- a-InGaZnO (In:Ga:Zn = 4:2:3), hydroxyl's O at interstitial H (charge -1; with two electrons trapped on metals): LAK ΔSCF on r2SCAN geometries (remark: a learned potential made the glass; most sites may ionize in a larger cell; some sites include a lasting rearrangement of the glass; most sites are probably less stable than at charge +1) 1σ scatter in ΔEB(O 1s) over 23 sites 0.40 eV
- NH adsorbed on the O-precovered (10.7 nm⁻²), Al/Ni-terminated NiAl(110) surface, A = 0.94 nm²: rev-vdW-DF2 (remark: the surface itself rearranges; the layer rearranges into a higher form than its reference, and a lower one may exist) minimum adsorbate–surface N–Al distance 1.80 Å, minimum adsorbate–surface N–Ni distance 1.98 Å, intramolecular N–H bond length of the adsorbed species 1.03 Å
- an isolated pair of neutral Si and Rh atoms, lowest electronic state found: scalar-relativistic r2SCAN highest occupied orbital eigenvalue εH at 0.5 Å -5.70 eV, highest occupied orbital eigenvalue εH at 0.6 Å -5.04 eV, highest occupied orbital eigenvalue εH at 0.7 Å -4.98 eV, highest occupied orbital eigenvalue εH at 0.8 Å -5.38 eV, highest occupied orbital eigenvalue εH at 0.9 Å -4.68 eV, highest occupied orbital eigenvalue εH at 1 Å -3.48 eV
- the reaction CH3CHCHCH2* → CH2CHCHCH2* + H* on Mo(110): harmonic transition-state theory on RPBE//rev-vdW-DF2 log10 of the forward rate coefficient in s⁻¹ at 200 °C 10.6, log10 of the forward rate coefficient in s⁻¹ at 300 °C 11.0, log10 of the forward rate coefficient in s⁻¹ at 400 °C 11.4, log10 of the site-normalized backward rate constant in s⁻¹ at unit coverages, 300 °C 6.6
- Si–N bond scission in Si(OH)3-NHBH2, a molecular model of SiBN, via acidic hydrolysis with H3O⁺ in water, with 3 extra explicit water molecules and 1 M etchant, via an associative route: PBE0-D3(BJ)/SMD//B3LYP-D4 (remark: this method missed its lab check; probably too high, as the hydronium must stay beside the bond; ωB97M-V's Si-N barriers are far below those from measured etch rates) overall free-energy barrier ΔG‡ (25 °C, largest climb from the reactants or any earlier minimum) 95.5 kJ/mol, base-10 logarithm of the per-bond Eyring rate in s⁻¹ at 25 °C and an etchant concentration of 1 mol L⁻¹ -3.9
- formation of the InCl(OCH2CF3)⁺/Cl⁻ ion pair in electron collisions with free InCl2(OCH2CF3) molecules: r2SCAN-D4//ωB97X-D3(BJ) (remark: not checked against measurements) Eth (thermochemical, 0 K) 7.85 eV
- bare C54-TiSi2(001), Al atom (in AlCl3; bonded to 3 Cl, and to 2 Si and 2 Ti of the surface) of reacted AlCl3 (inserted into a surface bond), coverage 0.64 per nm²: r2SCAN on r2SCAN+rVV10 geometries (remark: the thin slab distorts; the surface is metastable, as it has a lower form; other products may be lower) ground-state QTAIM charge of Al 2.05 e, Bader charge on core-ionised Al, counting the hole's positive charge 1.17 e, ΔN_Bader of the adsorbate (core-hole state minus ground state, overestimates charge transfer) 1.61
- H_i defect in amorphous In-Ga-Zn oxide, cation ratio In:Ga:Zn = 4:1:1, structure 7, 174 atoms per cell: r2SCAN + transition-state theory (remark: a learned potential made the glass; the activation energy is too high, to judge by measurements; corrected for the glass's own relaxation) Ea from an Arrhenius fit of the defect diffusivity over 100–400 °C, charge state +1 1.00 eV, log10 of the diffusion pre-exponential factor D0 in cm²/s, charge state +1, 100 to 400 °C -2.0
- h-BN [P63/mmc, No. 194], H interstitial neighboring the N vacancy, S = 1/2 center of roughly Cs symmetry in charge state +1, lattice constants from experiment: DD-PBE0 on HSE06 geometries (remark: this charge is never the stable one) total boron spin population 0.74 electrons, total hydrogen spin population 0.13 electrons, total nitrogen spin population 0.13 electrons
- isolated slab with 6 metal-atom layers built from bulk P42/nmc Hf0.5Zr0.5O2 in the (110) orientation, Miller indices referred to a 3.6 × 3.6 × 5.2 Å cell, alternating Hf and Zr planes, 1 NH3 adsorbed per 26 Å² cell on each surface: r2SCAN+rVV10 (remark: not checked against measurements; it may have no barrier to the lower form; sensitive to the arrangement of H; only metastable; the k-mesh can miss a band edge) two-surface average ionization energy (IE) 6.28 eV, χ (mean of both faces) 2.14 eV, theoretical band gap (counting any surface states) 4.14 eV
- short-circuited TiN(111)/Zn0.67Mg0.33O(0001)/TiN(111) capacitor with a wurtzite film and Ti-terminated electrodes, single-domain film of 8 cation layers, zigzag-chain ordering of the minority cation, NaCl-type TiN coherently strained to the film: LDA on r2SCAN+rVV10 geometries (remark: the same calculation in HSE06 missed its lab check; the electrode is strained by up to 6.1%; an interface reacted; carriers spilled into the film in r2SCAN+rVV10, so barriers and fields reflect a pinned band edge, not the interface) electron Schottky barrier height with polarization pointing away from the interface -1.19 eV, electron barrier height for polarization directed toward the interface 0.04 eV, hole Schottky barrier height with polarization pointing away from the interface 2.82 eV, EF − EV at the interface that the polarisation points towards 1.59 eV
- 4H-CSi [P63mc, No. 186], C-site F neighboring Si-site B, 4H structure, net charge 0, at the C position with 4 Si atoms 1.89 Å away and the Si position with 4 C atoms 1.89 to 1.90 Å away: r2SCAN Bader partial charge q on one silicon atom lying 5.5 Å from the defect center 2.72 e
- the gas-phase reaction [In(NEt2)]2 → 2 In(NEt2): CCSD(T)//PBE0-D3(BJ) (remark: not checked against measurements) 298 K dissociation enthalpy 111.3 kJ/mol
- reaction Mo(OH)* + H* → Mo* + H2O* on Mo/Si-terminated tetragonal MoSi2(110): rev-vdW-DF2 (remark: the saddle is only one stage's, and another may be higher; DFT didn't follow the whole path) TS Mo···O distance (bond cleavage) 2.09 Å, length of the forming O-H bond in the transition state 1.38 Å, TS imaginary mode frequency with a frozen slab (absolute value) 1314 1/cm, net QTAIM charge on the adsorbate in the transition state -0.22 e, change in forward activation energy on including zero-point energy -0.04 eV
- isolated slab with 4 metal-atom layers built from bulk P42/nmc ZrO2 in the (110) orientation, top and bottom surfaces each with 2 H2O added per 26 Å², Miller indices of the 3.6 × 3.6 × 5.2 Å cell: r2SCAN+rVV10 (remark: not checked against measurements; sensitive to the arrangement of H) magnitude of the vacuum-level offset between the two faces 0.01 eV
- tungstenite (S2W) [P63/mmc, No. 194], W-site Hf: r2SCAN+rVV10 with HSE06 band edges highest stable defect charge state 0.00 e, lowest charge state that is stable -2 e
- vacant O site near the boundary between non-crystalline HfO2 and non-crystalline InGaZn4O7, z = 3.1 Å into a-HfO2 (z = 0 at interface 2), bonding neighbors: 3 Hf, 1 Zn, EF = 0 at the a-InGaZn4O7 VBM, O2 molecules as chemical potential reference: r2SCAN (remark: one site in one model; a nearby site is lower; a lower state of another sort isn't counted; not converged with the cell's size; a lower structure may be missing; not checked against measurements) defect formation energy in charge state +2 0.03 eV
- gaseous AuCl(CNMe), name: chloro(methyl isocyanide)gold: PBE0-D3(BJ)//ωB97X-D3(BJ) (remark: not checked against measurements) vertical ionization energy 9.26 eV, adiabatic ionization energy 9.22 eV, adiabatic electron affinity 0.64 eV, first VDE of the corresponding monoanion 2.01 eV
- bare Cu(111), reaction C4H10O3P* + H2O → BuPO3H2 + OH* at a full inhibitor layer of butylphosphonic acid (bound by BuPO3H2 → PC4H10O3* + ½ H2; 5.4 per nm²), 1.48 nm² cell, gas at 10 Pa: transition-state theory on r2SCAN+rVV10 (remark: this method missed its lab check on layers' densities and losses; includes a rearrangement of the surface; other bonds change too) common logarithm of the net per-site reaction rate in s⁻¹ at 150 °C, competition from other reactions ignored -11.0, common logarithm of the net per-site reaction rate in s⁻¹ at 250 °C, competition from other reactions ignored -7.2, common logarithm of the net per-site reaction rate in s⁻¹ at 350 °C, competition from other reactions ignored -4.6, common logarithm of the net per-site reaction rate in s⁻¹ at 450 °C, competition from other reactions ignored -3.1
- Al(CH3)3F adspecies on the Al termination of Al3Ta(110): rev-vdW-DF2 q_ads (Bader) -0.95 e, ΔΦ (after minus before adsorption) at one adsorbate per 1.4 nm² 0.71 eV, highest adsorbate normal-mode frequency (harmonic approximation) 2989 1/cm
- gas-phase dissociative electron attachment e⁻ + WCl5(NHMe) → WCl4(NHMe) + Cl⁻: r2SCAN-D4//ωB97X-D3(BJ) (remark: not checked against measurements) Eth (thermochemical, 0 K) -1.25 eV
- the transition state of the gas-phase protolysis ZnCl2 + HI → ZnClI + HCl, singlet path: ωB97X-D3(BJ) modulus of the imaginary frequency ω‡ 637 1/cm, Σq_Hirshfeld (atoms of reactant 1) -0.04 e
- threefold-coordinated Ga atom with one dangling bond and three N neighbours, near the interface between HfO2 and GaN(0001), 0.7 Å into the GaN from interface 1, the Ga face, (0001), of GaN against HfO2, total charge 0, reaction: Ga• + H2 → Ga-H + H: LC-ωPBE (remark: one path at one site in one model; the released atom ends up bonded, not free; a doubtful saddle; no saddle lies above both ends; not checked against measurements) apparent reaction barrier measured from the isolated neutral dangling bond and gaseous H2 1.04 eV
- zinc blende AlN with Si on 18.8% of the cation sites and compensating vacancies on 6.25% of the cation sites, stress-free, one quasi-random Al36Si9N48 cell: HSE06 on r2SCAN+rVV10 geometries (remark: this method missed its lab check) theoretical band gap (counting any defect levels) 3.24 eV
- bare Ru(0001), reaction [C5H7O2]* + Ru(tmm)(CO)3 → [C5H7O2]Ru(tmm)(CO)2* + CO (Ru(tmm)(CO)3 = tricarbonyl(trimethylenemethane)ruthenium) at a full inhibitor layer of acetylacetone (enol) (bound by Hacac → C5H7O2* + ½ H2; 2.5 per nm²), less one molecule per cell,, 1.57 nm² cell: r2SCAN+rVV10 (remark: not checked against measurements; the top may be a constrained point on the way into the layer) transition-state energy relative to the separated reactants 0.05 eV
- c-In2O3, O self-interstitial neighboring In-site Si, charge +2, spin 1/2, on the In site with 6 O at a mean 2.19 Å, about C1 symmetry, nucleus: In with 6 O at 2.11 to 2.21 Å, 4.47 Å from the atom with the most spin: HSE06 CQ(¹¹⁵In) 134 MHz, quadrupole asymmetry parameter 0.75, local spin population from Voronoi analysis 0.001 electrons, Ns↑ − Ns↓ in the atom's PAW sphere -0.001 electrons, d contribution to the site's PAW-sphere spin magnetisation 0.001 electrons
- NH2(ads) on RhAl(110), mixed Al–Rh termination, A = 1.01 nm²: optB88-vdW//rev-vdW-DF2 (remark: not checked against measurements; the surface itself rearranges; at best metastable in rev-vdW-DF2) average formation energy per adsorbate with respect to NH3 and H2 gases, 14.8 adsorbates/nm² 0.14 eV
- cubic Ir [Fm-3m, No. 225], jump of one solute Zn atom into a neighboring Ir vacancy, 2.72 Å hop along (0, 0.5, 0.5) in fractional coordinates: r2SCAN (remark: not checked against measurements) migration barrier 0.51 eV
- rock salt MgO, Cl interstitial, at the energy minimum of the migration path: HSE06 (remark: not checked against measurements) charge-state +1 relaxation volume, Fermi level pinned to the valence band edge 27.4 Å³, Ω_rel for q = +1 with EF at the conduction-band minimum 37.7 Å³
- gas-phase silylation reaction ZrCl4 + SiH2Cl2 → Zr(SiHCl2)Cl3 + HCl: ωB97M-V//ωB97X-D3(BJ) Eckart tunneling correction factor for the highest transition state at 100 °C 1.1, Eckart tunneling correction factor for the highest transition state at 200 °C 1.1, Eckart tunneling correction factor for the highest transition state at 300 °C 1, Eckart tunneling correction factor for the highest transition state at 400 °C 1
- hydrogenated amorphous silicon carbide (a-SiC:H, 42 at.% H, Si40C44H60 cell), one Kr atom, at the TS, bottleneck of one cell, d(center–nearest atom) = 1.64 Å in the unperturbed host, guest–host d_min = 2.08 Å for Kr···H: r2SCAN+rVV10 (remark: the glass is a bond-switching model) Bader charge on Kr 0.00 e, maximum atomic displacement of the glass 1.30 Å, host strain energy 0.79 eV
- (110) surface of MgF2, reaction Mg(CH3)* + F* + Al(CH3)3(g) → Mg(CH3)2* + AlF(CH3)2(g) at a top Mg atom (originally bonded to 5 F), cell area 1.58 nm²: r2SCAN+rVV10 (remark: not checked against measurements; a state may be metastable) ligand uptake energy (negative = exothermic) 1.47 eV